Relaxed structures from a DFT study of interstitial H in amorphous In-Ga-Sn oxide (In:Ga:Sn = 1:1:1)

They can include metastable forms and reference structures, such as a clean host or a free molecule. Learned potentials proposed many of the starting structures, and made any amorphous part.

A periodic cell (Ga19HIn19O95Sn19, charge +1), relaxed in r2SCAN:
153
Lattice="12.4554 0 0 0 12.4554 0 0 0 12.4554" pbc="T T T"
O 7.604 2.905 0.134
In 10.243 6.773 0.061
O 6.218 0.388 0.155
O 5.136 4.75 0.214
Sn 0.426 8.93 0.345
O 1.079 11.073 0.377
O 2.543 3.772 0.719
O 7.186 6.4 0.68
O 4.33 11.09 0.851
O 9.135 0.925 1.024
O 0.027 1.125 1.002
Sn 1.375 5.452 0.965
In 7.998 11.578 0.994
O 11.234 8.519 1.433
In 4.655 6.465 1.489
In 10.843 12.404 1.697
In 4.943 0.392 1.935
In 2.615 10.711 1.948
O 2.956 1.206 2.02
O 7.104 8.504 2.017
O 1.536 8.965 1.952
In 8.536 2.573 2.147
O 9.621 6.441 2.091
Ga 2.846 3.01 2.33
O 12.311 5.607 2.341
O 2.696 6.165 2.258
O 9.618 10.863 2.295
O 4.13 8.538 2.361
Ga 0.994 1.03 2.637
O 6.653 11.437 2.642
Sn 7.664 6.442 2.671
O 7.632 4.309 2.786
Sn 5.676 9.645 2.849
O 6.176 1.758 2.871
Sn 11.201 7.355 3.046
O 1.086 2.87 3.07
O 10.506 3.09 3.119
O 5.703 6.043 3.217
O 1.37 11.783 3.236
O 4.204 11.193 3.391
In 2.453 7.919 3.518
O 11.692 0.62 3.562
O 3.824 3.677 3.705
Sn 12.062 4.187 3.735
O 8.81 1.215 3.876
In 6.005 3.665 3.962
Ga 9.616 10.22 4.012
O 9.67 8.336 4.065
O 0.41 7.798 4.23
In 6.986 0.353 4.41
O 10.937 5.951 4.627
O 7.714 6.484 4.716
O 5.929 8.857 4.665
Sn 10.461 1.764 4.814
O 1.159 5.107 4.824
O 11.156 10.359 5.03
O 8.238 11.051 4.977
O 3.547 6.862 5.06
O 2.753 9.527 5.092
In 0.301 11.727 5.057
Sn 3.145 4.892 5.156
Ga 3.715 11.18 5.151
O 6.53 2.183 5.457
O 11.625 3.323 5.516
In 5.731 6.862 5.494
O 5.189 4.742 5.704
Sn 9.322 7.078 5.688
Sn 0.106 6.581 5.826
O 5.468 11.717 5.821
O 2.369 12.162 5.904
In 6.839 9.989 6.084
O 11.444 0.622 6.184
H 9.278 11.136 6.381
O 11.022 7.863 6.546
Ga 2.911 8.387 6.507
O 9.422 2.439 6.572
O 9.234 5.343 6.795
O 8.188 8.433 6.756
Ga 7.63 2.238 6.902
O 1.696 7.079 6.939
Ga 11.204 9.849 6.907
O 2.888 4.293 7.034
O 4.691 8.421 7.024
O 0.279 10.927 7.061
Sn 10.721 3.884 7.291
O 9.617 10.845 7.257
O 11.938 5.494 7.444
O 7.364 0.462 7.478
In 4.861 3.672 7.644
Ga 5.534 0.003 7.734
O 6.437 6.393 7.734
Sn 2.03 11.574 7.824
Ga 11.779 0.871 7.975
O 4.632 1.615 7.981
O 6.953 3.565 7.956
O 4.043 11.316 8.055
O 2.366 9.426 8.161
O 6.557 10.146 8.174
O 1.216 0.922 8.268
O 11.898 2.698 8.429
Sn 7.989 5.252 8.437
In 2.385 5.789 8.516
O 11.562 9.097 8.634
In 11.139 7.016 8.719
Sn 7.934 8.651 8.766
Sn 4.597 9.427 8.753
In 8.643 11.985 8.815
O 9.521 4.027 9.046
O 9.05 7.003 9.003
O 10.609 0.254 9.287
Ga 1.222 2.598 9.284
O 4.306 4.983 9.283
Ga 5.509 6.465 9.394
O 3.841 7.477 9.438
O 0.807 7.111 9.495
O 1.2 4.471 9.619
Sn 0.849 9.154 9.628
O 8.912 10.109 9.738
O 1.246 11.154 9.752
O 5.737 12.451 9.821
Ga 4.374 1.416 9.87
O 2.973 2.64 9.926
O 6.434 8.099 9.964
O 6.899 5.377 10.208
O 8.281 0.869 10.485
O 11.125 5.8 10.507
O 4.303 9.835 10.632
O 5.461 2.617 10.798
Ga 10.185 4.168 10.759
Ga 0.533 5.739 10.824
O 0.714 1.53 10.896
Ga 10.03 0.789 11.031
O 3.503 0.2 11.149
O 11.792 9.317 11.166
Ga 10.022 9.881 11.211
In 3.743 4.073 11.277
Ga 3.399 7.769 11.254
Ga 6.889 1.649 11.423
O 1.919 8.84 11.371
Sn 1.593 12.262 11.358
O 10.67 2.488 11.452
Sn 5.208 11.371 11.495
O 2.506 5.984 11.621
O 9.113 8.389 11.841
O 9.152 5.007 11.997
O 10.183 11.591 11.989
Sn 7.083 4.727 12.1
O 6.938 10.384 12.081
O 4.893 7.618 12.245
In 6.958 8.311 12.205
Ga 12.368 2.511 12.253
O 0.106 4.301 12.254
O 0.162 6.859 12.439

A periodic cell (Ga19HIn19O95Sn19, charge +1), relaxed in HSE06:
153
Lattice="12.4554 0 0 0 12.4554 0 0 0 12.4554" pbc="T T T"
In 10.229 6.786 0.072
O 6.203 0.387 0.162
O 7.603 2.934 0.159
O 5.156 4.793 0.18
Sn 0.439 8.912 0.337
O 1.092 11.083 0.349
O 7.219 6.4 0.678
O 2.581 3.802 0.755
O 4.29 11.126 0.832
O 12.438 1.141 1.014
Sn 1.38 5.445 0.959
In 7.962 11.577 1.024
O 9.082 0.918 1.068
O 11.258 8.476 1.429
In 4.648 6.473 1.49
In 10.805 12.422 1.691
In 4.919 0.381 1.939
O 1.538 8.996 1.941
In 2.593 10.745 1.943
O 2.94 1.21 2.029
O 7.087 8.492 2.032
O 9.614 6.439 2.097
In 8.539 2.589 2.174
O 2.686 6.205 2.226
O 12.316 5.586 2.337
O 9.607 10.867 2.292
Ga 2.834 3.004 2.352
O 4.132 8.543 2.377
Ga 0.961 1.036 2.633
Sn 7.659 6.431 2.672
O 6.628 11.416 2.658
O 7.608 4.294 2.836
O 6.127 1.725 2.908
Sn 5.671 9.628 2.872
Sn 11.202 7.334 3.046
O 1.072 2.866 3.079
O 10.502 3.095 3.128
O 5.708 6.069 3.203
O 1.347 11.799 3.236
O 4.187 11.184 3.388
In 2.446 7.933 3.5
O 11.659 0.618 3.554
O 3.814 3.688 3.719
Sn 12.061 4.186 3.737
O 8.788 1.243 3.907
In 5.991 3.621 3.991
Ga 9.618 10.216 4.009
O 9.699 8.334 4.069
O 0.413 7.772 4.215
In 6.978 0.34 4.414
O 10.946 5.949 4.623
O 7.721 6.524 4.707
O 5.925 8.867 4.689
Sn 10.456 1.769 4.813
O 1.157 5.094 4.834
O 3.54 6.853 5.033
O 11.149 10.369 5.032
O 8.232 11.04 4.976
O 2.753 9.515 5.089
In 0.285 11.732 5.051
Sn 3.142 4.898 5.162
Ga 3.712 11.17 5.15
In 5.723 6.858 5.444
O 6.525 2.156 5.476
O 11.606 3.33 5.507
O 5.194 4.751 5.694
Sn 9.328 7.09 5.691
Sn 0.107 6.575 5.818
O 5.467 11.702 5.832
O 2.36 12.143 5.9
In 6.854 9.982 6.101
O 11.457 0.64 6.17
H 9.285 11.133 6.384
O 11.035 7.863 6.532
Ga 2.902 8.369 6.492
O 9.426 2.441 6.573
O 9.236 5.351 6.779
O 8.218 8.445 6.772
Ga 7.638 2.225 6.909
O 1.704 7.052 6.927
Ga 11.203 9.846 6.907
O 2.917 4.302 7.031
O 4.663 8.398 7.028
O 0.275 10.925 7.047
Sn 10.72 3.889 7.281
O 9.625 10.855 7.258
O 11.919 5.502 7.427
O 7.358 0.455 7.505
In 4.88 3.685 7.643
Ga 5.518 0.014 7.742
O 6.465 6.413 7.746
Sn 2.012 11.568 7.811
O 6.966 3.582 7.925
Ga 11.781 0.891 7.959
O 4.644 1.637 8.001
O 4.021 11.322 8.044
O 2.357 9.418 8.156
O 6.53 10.081 8.18
O 1.213 0.914 8.275
O 11.91 2.709 8.406
Sn 8.002 5.259 8.421
In 2.405 5.784 8.516
O 11.58 9.078 8.628
In 11.151 7.008 8.717
Sn 4.553 9.436 8.726
Sn 7.929 8.629 8.78
In 8.643 11.978 8.822
O 9.536 4.047 9.029
O 9.07 6.999 8.988
O 10.594 0.279 9.257
Ga 1.231 2.597 9.289
O 4.32 4.99 9.274
Ga 5.537 6.466 9.398
O 3.872 7.479 9.446
O 0.823 7.108 9.488
O 1.203 4.473 9.591
Sn 0.853 9.143 9.629
O 8.909 10.102 9.734
O 1.249 11.137 9.736
O 5.722 12.436 9.817
Ga 4.382 1.423 9.884
O 2.973 2.644 9.96
O 6.502 8.044 10.027
O 6.915 5.333 10.188
O 8.276 0.873 10.495
O 11.146 5.804 10.506
O 4.339 9.828 10.611
Ga 10.196 4.186 10.744
O 5.466 2.605 10.825
Ga 0.553 5.734 10.816
O 0.715 1.511 10.899
Ga 10.035 0.798 10.998
O 3.495 0.185 11.117
O 11.803 9.328 11.173
Ga 10.028 9.898 11.215
In 3.76 4.08 11.284
Ga 3.414 7.763 11.251
Sn 1.599 12.247 11.328
O 10.668 2.496 11.432
O 1.925 8.828 11.36
Ga 6.902 1.658 11.462
Sn 5.203 11.371 11.492
O 2.513 5.971 11.605
O 9.126 8.413 11.863
O 9.166 5.021 11.981
O 10.2 11.621 11.973
Sn 7.098 4.745 12.085
O 6.919 10.389 12.113
Ga 12.358 2.501 12.24
O 0.149 4.282 12.239
In 6.961 8.317 12.222
O 4.886 7.642 12.273
O 0.185 6.848 12.436

A periodic cell (Ga19HIn19O95Sn19, charge -1), relaxed in r2SCAN:
153
Lattice="12.4554 0 0 0 12.4554 0 0 0 12.4554" pbc="T T T"
O 0.101 6.914 0.009
O 6.197 0.411 0.13
O 7.58 2.879 0.063
In 10.3 6.667 0.061
O 5.112 4.744 0.162
Sn 0.444 8.979 0.389
O 1.07 11.075 0.416
O 7.2 6.381 0.634
O 2.503 3.745 0.755
O 4.239 11.141 0.833
In 8.003 11.604 0.933
O 9.145 0.954 1.034
O 0.024 1.159 1.01
Sn 1.37 5.463 0.959
In 4.657 6.462 1.424
O 11.284 8.666 1.53
In 10.842 12.384 1.644
In 4.923 0.399 1.926
O 7.147 8.484 2.016
O 1.616 8.982 1.965
In 2.545 10.817 1.973
O 2.924 1.189 2.075
In 8.585 2.621 2.075
O 9.651 6.484 2.084
O 2.711 6.185 2.227
O 4.212 8.486 2.3
O 9.613 10.893 2.33
Ga 2.827 2.997 2.364
O 12.338 5.672 2.364
Sn 7.663 6.432 2.624
O 6.617 11.455 2.575
Ga 0.928 1.057 2.67
O 7.635 4.307 2.699
Sn 5.703 9.642 2.83
O 6.099 1.785 2.868
O 1.071 2.879 3.119
O 10.53 3.15 3.074
O 5.707 5.994 3.141
Sn 11.216 7.422 3.06
O 1.329 11.83 3.319
O 4.174 11.166 3.384
O 11.624 0.625 3.528
In 2.518 7.926 3.509
O 3.807 3.688 3.719
Sn 12.075 4.236 3.734
O 8.762 1.329 3.837
In 6.004 3.717 3.932
O 9.673 8.379 4.095
Ga 9.637 10.279 4.052
O 0.435 7.827 4.255
In 6.965 0.412 4.363
O 10.943 5.98 4.612
O 7.732 6.397 4.645
O 5.956 8.896 4.655
Sn 10.427 1.817 4.762
O 1.179 5.127 4.835
O 8.218 11.153 4.853
O 3.605 6.883 5.048
O 2.776 9.495 5.082
O 11.137 10.378 5.147
In 0.245 11.758 5.117
Sn 3.183 4.928 5.176
Ga 3.714 11.147 5.161
O 6.532 2.227 5.436
O 11.601 3.358 5.487
In 5.814 6.907 5.589
O 5.21 4.753 5.691
Sn 9.305 7.043 5.654
Sn 0.108 6.597 5.834
O 5.455 11.732 5.777
In 6.984 10.052 6.007
O 2.307 12.051 5.957
O 11.432 0.705 6.117
O 9.398 2.461 6.536
Ga 2.911 8.392 6.536
O 10.977 7.842 6.564
O 7.875 8.17 6.639
O 9.225 5.318 6.778
Ga 7.612 2.246 6.897
O 1.736 7.021 6.923
O 2.919 4.313 7.048
O 4.705 8.412 7.008
Ga 11.058 9.888 7.011
Sn 10.731 3.835 7.296
O 0.043 11.18 7.282
O 11.93 5.467 7.421
O 9.275 10.26 7.447
O 7.361 0.477 7.458
In 4.853 3.673 7.717
O 6.328 6.211 7.699
Ga 5.538 12.411 7.681
Ga 11.851 0.723 7.92
O 4.65 1.564 7.935
Sn 2.023 11.501 7.89
O 6.956 3.529 8.021
O 2.176 9.412 8.035
O 4.066 11.216 8.029
O 6.631 10.316 8.071
O 1.26 0.871 8.401
O 11.916 2.605 8.375
Sn 7.979 5.266 8.41
In 2.397 5.799 8.55
Sn 8.145 8.819 8.592
In 11.138 6.967 8.707
O 11.534 9.057 8.671
Sn 4.858 9.412 8.722
In 8.593 11.904 8.764
O 9.048 7.053 8.93
O 9.528 4.047 9.035
O 10.549 0.162 9.132
Ga 1.242 2.633 9.26
O 4.306 5.057 9.329
Ga 5.514 6.513 9.374
O 3.854 7.565 9.414
O 0.791 7.101 9.49
O 1.13 4.489 9.567
Sn 0.826 9.127 9.644
O 3.078 2.778 9.668
O 6.449 8.226 9.66
Ga 4.314 1.392 9.83
O 1.362 11.059 9.798
O 5.709 12.438 9.835
O 8.751 10.147 9.98
O 6.938 5.483 10.21
O 8.347 0.822 10.469
O 11.119 5.774 10.506
O 4.311 9.858 10.579
O 5.443 2.583 10.756
Ga 10.195 4.114 10.752
Ga 0.542 5.74 10.841
Ga 10.156 0.66 10.937
O 1.07 1.895 11.025
O 3.354 0.2 11.067
H 11.955 0.006 11.18
Ga 3.581 8.153 11.184
O 11.8 9.366 11.203
Ga 6.903 1.608 11.331
In 3.679 4.063 11.259
Ga 10.005 9.819 11.286
Sn 1.329 12.354 11.324
O 10.725 2.426 11.36
O 1.907 8.79 11.391
Sn 5.108 11.438 11.509
O 2.385 5.865 11.617
O 9.153 8.291 11.887
O 9.162 4.93 12.011
Sn 7.063 4.705 12.06
O 4.987 7.585 12.135
O 9.971 11.503 12.089
In 7.034 8.324 12.223
O 6.795 10.366 12.156
Ga 12.37 2.562 12.264
O 12.439 4.361 12.339

A periodic cell (Ga19HIn19O95Sn19, charge -1), relaxed in HSE06:
153
Lattice="12.4554 0 0 0 12.4554 0 0 0 12.4554" pbc="T T T"
O 0.104 6.9 0.009
O 6.181 0.428 0.148
O 7.561 2.939 0.088
O 5.118 4.816 0.096
In 10.304 6.683 0.058
Sn 0.472 8.964 0.388
O 1.112 11.059 0.394
O 7.228 6.384 0.644
O 2.526 3.75 0.786
O 4.228 11.161 0.833
Sn 1.365 5.44 0.948
O 12.431 1.159 1.021
In 7.975 11.615 0.964
O 9.086 0.962 1.063
In 4.65 6.479 1.422
O 11.321 8.645 1.536
In 10.796 12.417 1.653
In 4.903 0.386 1.948
O 1.635 9 1.965
In 2.532 10.841 1.978
O 2.91 1.178 2.091
In 8.58 2.635 2.107
O 9.649 6.486 2.078
O 7.14 8.479 2.059
O 2.698 6.221 2.178
O 4.224 8.482 2.33
O 9.604 10.9 2.324
Ga 2.809 2.978 2.384
O 12.342 5.646 2.361
Sn 7.663 6.405 2.634
O 6.596 11.439 2.594
Ga 0.896 1.051 2.668
O 7.641 4.292 2.779
O 6.064 1.761 2.902
Sn 5.695 9.634 2.867
O 1.052 2.864 3.127
O 10.524 3.146 3.083
O 5.713 5.982 3.112
Sn 11.224 7.402 3.053
O 1.302 11.835 3.324
O 4.158 11.157 3.392
O 11.594 0.623 3.529
In 2.518 7.927 3.503
O 3.793 3.688 3.725
Sn 12.071 4.228 3.733
O 8.754 1.338 3.86
In 5.987 3.688 3.955
Ga 9.648 10.274 4.047
O 9.709 8.377 4.093
O 0.44 7.799 4.241
In 6.962 0.408 4.375
O 10.948 5.98 4.603
O 7.73 6.447 4.643
O 5.95 8.901 4.684
Sn 10.422 1.82 4.769
O 1.172 5.112 4.833
O 8.219 11.142 4.845
O 3.608 6.858 5.019
O 2.794 9.472 5.088
In 0.231 11.766 5.123
Sn 3.174 4.922 5.172
O 11.136 10.387 5.159
Ga 3.713 11.131 5.173
O 6.535 2.212 5.45
O 11.583 3.362 5.479
In 5.798 6.898 5.571
Sn 9.317 7.054 5.649
O 5.203 4.747 5.68
Sn 0.11 6.588 5.821
O 5.456 11.731 5.778
In 7.001 10.052 6.009
O 2.289 12.015 5.964
O 11.439 0.718 6.113
O 9.398 2.47 6.534
O 10.995 7.838 6.553
O 7.928 8.202 6.641
Ga 2.904 8.384 6.551
O 9.233 5.33 6.764
Ga 7.617 2.243 6.907
O 1.754 6.981 6.9
O 2.924 4.279 7.022
O 4.692 8.388 7.021
Ga 11.066 9.885 7.023
Sn 10.735 3.831 7.29
O 0.022 11.196 7.3
O 11.917 5.467 7.401
O 7.357 0.484 7.483
O 9.297 10.274 7.477
In 4.86 3.668 7.691
O 6.353 6.222 7.658
Ga 5.53 12.408 7.689
Ga 11.845 0.712 7.923
O 4.656 1.571 7.947
Sn 2.011 11.475 7.89
O 6.96 3.551 7.998
O 2.127 9.393 8.005
O 4.057 11.188 8.005
O 6.647 10.332 8.055
O 1.253 0.842 8.423
O 11.916 2.592 8.354
Sn 7.989 5.281 8.383
In 2.376 5.748 8.522
Sn 8.171 8.827 8.591
In 11.149 6.955 8.698
O 11.554 9.031 8.673
Sn 4.899 9.414 8.71
In 8.581 11.904 8.777
O 9.064 7.059 8.915
O 9.538 4.07 9.018
O 10.522 0.189 9.141
Ga 1.238 2.611 9.271
O 4.296 5.07 9.272
Ga 5.515 6.524 9.316
O 3.893 7.593 9.437
O 1.099 4.467 9.531
O 0.805 7.08 9.476
O 6.463 8.234 9.593
Sn 0.839 9.097 9.648
O 3.071 2.781 9.691
Ga 4.314 1.399 9.839
O 1.411 11.012 9.794
O 5.684 12.43 9.834
O 8.767 10.149 9.985
O 6.93 5.491 10.168
O 8.307 0.844 10.479
O 11.132 5.778 10.5
O 4.353 9.893 10.56
Ga 10.201 4.129 10.737
O 5.434 2.584 10.774
Ga 0.549 5.718 10.829
Ga 10.107 0.685 10.928
O 1.064 1.875 11.031
O 3.348 0.2 11.063
H 12.004 12.398 11.147
Ga 3.644 8.229 11.182
O 11.818 9.367 11.215
In 3.681 4.071 11.251
Ga 10.025 9.847 11.298
Sn 1.336 12.326 11.297
Ga 6.896 1.644 11.379
O 10.71 2.427 11.351
O 1.926 8.748 11.386
Sn 5.107 11.464 11.52
O 2.353 5.792 11.601
O 9.167 8.325 11.921
Sn 7.065 4.75 12.021
O 9.158 4.964 11.968
O 9.986 11.55 12.08
O 5.011 7.659 12.184
O 6.802 10.39 12.174
Ga 12.359 2.541 12.252
O 12.439 4.337 12.335
In 7.063 8.358 12.319

A periodic cell (Ga19HIn19O95Sn19, charge +1), relaxed in r2SCAN:
153
Lattice="12.4554 0 0 0 12.4554 0 0 0 12.4554" pbc="T T T"
O 7.619 2.882 0.05
O 0.174 6.84 0.016
O 6.181 0.41 0.117
In 10.264 6.757 0.074
O 5.155 4.73 0.216
Sn 0.452 8.906 0.392
O 1.058 11.057 0.403
O 7.218 6.425 0.641
O 2.564 3.758 0.739
O 4.23 11.162 0.811
O 9.109 0.903 0.998
O 0.028 1.124 0.982
Sn 1.401 5.436 0.979
In 7.906 11.626 0.968
In 4.667 6.465 1.451
O 11.26 8.533 1.482
In 10.833 12.367 1.605
In 4.899 0.4 1.916
O 2.907 1.187 2.041
O 7.157 8.513 2.047
O 1.546 8.96 2.008
In 2.596 10.717 1.971
In 8.535 2.567 2.089
O 9.646 6.437 2.099
O 9.562 10.822 2.156
O 2.717 6.178 2.257
O 4.157 8.531 2.305
Ga 2.832 2.99 2.355
O 12.339 5.6 2.361
Ga 0.951 1.022 2.63
Sn 7.667 6.437 2.632
O 6.572 11.459 2.591
O 7.617 4.299 2.668
O 6.121 1.773 2.846
Sn 5.688 9.629 2.859
O 1.069 2.854 3.086
O 10.501 3.121 3.113
Sn 11.231 7.33 3.052
O 5.712 6.021 3.167
O 1.326 11.771 3.251
O 4.169 11.162 3.397
O 11.643 0.59 3.522
In 2.508 7.917 3.544
O 3.81 3.674 3.711
O 8.774 1.223 3.832
Sn 12.083 4.185 3.755
Ga 9.399 10.16 3.839
In 6.003 3.709 3.908
O 9.722 8.353 4.081
O 0.413 7.833 4.259
In 6.926 0.395 4.381
O 10.953 5.954 4.647
O 7.744 6.413 4.652
O 5.909 8.87 4.678
Sn 10.428 1.782 4.755
O 1.176 5.118 4.84
O 8.117 11.051 4.793
O 3.594 6.875 5.08
O 2.759 9.496 5.127
O 10.832 10.614 5.074
In 0.33 11.726 5.068
Sn 3.179 4.912 5.165
Ga 3.722 11.142 5.174
O 6.546 2.234 5.424
O 11.647 3.28 5.512
H 10.44 11.408 5.494
In 5.812 6.888 5.582
O 5.22 4.748 5.662
Sn 9.303 7.058 5.672
Sn 0.125 6.598 5.841
O 5.447 11.735 5.8
O 2.33 12.088 5.933
O 11.342 0.547 6.14
In 6.902 10.022 6.056
O 9.422 2.446 6.53
O 10.995 7.886 6.55
Ga 2.932 8.379 6.569
O 7.89 8.179 6.671
O 9.223 5.331 6.781
Ga 7.631 2.233 6.883
O 2.941 4.294 7.039
O 1.725 7.04 6.955
O 4.72 8.43 7.049
O 0.162 10.838 7.006
Ga 11.077 9.771 7.105
Sn 10.71 3.876 7.267
O 7.362 0.461 7.428
O 11.928 5.487 7.428
O 9.324 10.266 7.465
In 4.933 3.715 7.635
O 6.308 6.174 7.704
Ga 5.52 12.436 7.71
Sn 1.992 11.47 7.846
Ga 11.765 0.858 7.917
O 4.649 1.624 7.945
O 7.006 3.52 8.011
O 4.038 11.25 8.044
O 6.627 10.293 8.121
O 1.183 0.851 8.227
O 2.271 9.398 8.153
O 11.895 2.667 8.378
Sn 7.984 5.273 8.43
In 2.403 5.745 8.539
Sn 8.131 8.829 8.64
In 8.6 11.91 8.746
In 11.146 6.942 8.757
O 11.544 9.011 8.758
Sn 4.799 9.404 8.784
O 9.055 7.059 8.942
O 9.548 4.076 9.038
O 10.567 0.203 9.163
Ga 1.205 2.558 9.262
O 4.309 4.963 9.33
Ga 5.512 6.471 9.388
O 3.851 7.473 9.424
O 0.832 7.06 9.521
O 1.156 4.434 9.602
O 6.46 8.193 9.717
Sn 0.865 9.093 9.683
O 5.718 -0.001 9.81
Ga 4.349 1.416 9.815
O 1.177 11.112 9.766
O 2.941 2.624 9.914
O 8.779 10.2 9.994
O 6.935 5.456 10.225
O 8.288 0.83 10.44
O 11.131 5.787 10.552
O 4.295 9.821 10.621
O 5.439 2.608 10.76
Ga 10.175 4.157 10.766
Ga 0.551 5.697 10.848
Ga 10.053 0.769 10.922
O 0.675 1.488 10.861
O 3.451 0.181 11.073
Ga 3.432 7.768 11.232
O 11.813 9.28 11.228
Ga 6.882 1.63 11.343
In 3.759 4.044 11.279
Ga 10.066 9.904 11.275
O 10.673 2.467 11.398
O 1.946 8.817 11.416
Sn 1.555 12.229 11.362
Sn 5.149 11.388 11.482
O 2.517 5.96 11.628
O 9.152 8.394 11.892
O 10.378 11.656 11.943
O 9.168 4.985 12.027
Sn 7.094 4.724 12.101
O 6.836 10.374 12.137
Ga 12.363 2.494 12.221
O 4.962 7.572 12.164
In 7.007 8.325 12.17
O 0.124 4.279 12.268

A periodic cell (Ga19HIn19O95Sn19, charge +1), relaxed in HSE06:
153
Lattice="12.4554 0 0 0 12.4554 0 0 0 12.4554" pbc="T T T"
O 0.136 6.829 0.041
O 7.581 2.958 0.09
O 5.136 4.837 0.113
In 10.294 6.723 0.064
O 6.169 0.453 0.152
Sn 0.482 8.861 0.407
O 1.094 11.067 0.378
O 7.247 6.411 0.67
O 2.566 3.699 0.805
O 4.224 11.157 0.803
O 9.078 0.927 1.016
O 12.436 1.121 1.002
Sn 1.397 5.375 0.966
In 7.875 11.669 1.011
In 4.652 6.483 1.437
O 11.316 8.573 1.54
In 10.796 12.374 1.594
In 4.867 0.376 1.95
O 1.613 8.991 1.983
In 2.558 10.792 1.974
O 2.874 1.13 2.083
In 8.575 2.607 2.101
O 9.654 6.44 2.084
O 7.175 8.519 2.105
O 9.533 10.838 2.146
O 2.701 6.207 2.195
O 4.196 8.489 2.341
Ga 2.808 2.931 2.408
O 12.35 5.573 2.368
Ga 0.884 1.012 2.65
O 6.539 11.444 2.611
Sn 7.676 6.375 2.652
O 7.637 4.269 2.779
O 6.044 1.744 2.897
Sn 5.677 9.618 2.891
Sn 11.245 7.313 3.045
O 1.049 2.816 3.139
O 10.507 3.12 3.109
O 5.72 5.996 3.131
O 1.267 11.769 3.276
O 4.139 11.134 3.399
O 11.583 0.581 3.514
In 2.513 7.913 3.525
O 3.791 3.66 3.734
O 8.743 1.266 3.838
Sn 12.083 4.176 3.758
Ga 9.421 10.149 3.822
In 5.98 3.67 3.938
O 9.749 8.347 4.075
O 0.43 7.8 4.242
In 6.917 0.403 4.389
O 10.956 5.959 4.638
Sn 10.408 1.783 4.75
O 7.742 6.462 4.653
O 5.918 8.88 4.703
O 1.165 5.097 4.847
O 8.14 11.064 4.772
O 3.589 6.845 5.044
O 2.769 9.467 5.132
O 10.831 10.609 5.07
In 0.3 11.725 5.089
Sn 3.166 4.901 5.166
Ga 3.718 11.115 5.185
O 6.533 2.216 5.449
O 11.614 3.281 5.497
H 10.418 11.381 5.5
In 5.789 6.877 5.55
O 5.207 4.743 5.657
Sn 9.321 7.066 5.664
Sn 0.128 6.589 5.827
O 5.449 11.729 5.789
O 2.313 12.043 5.946
In 6.957 10.027 6.033
O 11.329 0.553 6.122
O 9.409 2.455 6.517
O 11.018 7.885 6.538
Ga 2.915 8.365 6.582
O 7.952 8.213 6.666
O 9.226 5.341 6.761
Ga 7.627 2.238 6.897
O 1.741 6.99 6.938
O 2.936 4.255 7.016
O 4.704 8.397 7.032
O 0.127 10.863 7.032
Ga 11.089 9.749 7.138
Sn 10.703 3.867 7.255
O 11.906 5.481 7.397
O 7.358 0.476 7.458
O 9.353 10.276 7.493
In 4.925 3.717 7.622
O 6.325 6.19 7.657
Ga 5.513 12.437 7.691
Sn 1.98 11.433 7.848
Ga 11.744 0.829 7.903
O 4.657 1.626 7.954
O 6.996 3.547 7.995
O 4.041 11.214 8.016
O 2.213 9.376 8.123
O 6.668 10.34 8.076
O 1.162 0.809 8.245
O 11.871 2.633 8.343
Sn 7.985 5.294 8.393
In 2.356 5.682 8.521
Sn 8.18 8.832 8.626
Sn 4.899 9.416 8.717
In 11.165 6.905 8.759
O 11.563 8.966 8.778
In 8.567 11.902 8.771
O 9.078 7.058 8.924
O 9.545 4.098 9.011
O 10.528 0.203 9.15
Ga 1.191 2.52 9.252
O 4.273 5.009 9.273
Ga 5.5 6.501 9.324
O 1.081 4.382 9.528
O 0.843 7.022 9.512
O 3.924 7.572 9.474
O 6.47 8.234 9.59
Sn 0.883 9.043 9.695
Ga 4.36 1.433 9.821
O 1.229 11.064 9.774
O 5.703 12.449 9.812
O 2.934 2.624 9.911
O 8.805 10.183 10.002
O 6.917 5.491 10.172
O 8.261 0.838 10.472
O 11.159 5.761 10.547
O 4.351 9.914 10.56
Ga 10.179 4.153 10.738
O 5.438 2.623 10.772
Ga 0.58 5.639 10.846
Ga 10.037 0.763 10.903
O 0.676 1.46 10.87
O 3.459 0.196 11.081
Ga 3.698 8.236 11.205
O 11.86 9.298 11.25
In 3.708 4.058 11.273
Ga 10.102 9.91 11.287
Sn 1.575 12.215 11.338
Ga 6.889 1.681 11.392
O 10.658 2.457 11.367
O 1.975 8.766 11.419
Sn 5.178 11.455 11.507
O 2.372 5.746 11.617
O 9.206 8.399 11.937
O 10.376 11.671 11.941
Sn 7.075 4.779 12.037
O 9.146 5.01 11.957
Ga 12.336 2.462 12.217
O 5.053 7.705 12.236
O 6.853 10.417 12.155
O 0.077 4.236 12.296
In 7.111 8.384 12.367
